monoclinic Mo1 Ni1 Pd3 in C2/c; PET-OMat-S (machine-learned potential); volume: 14.3 Å³/atom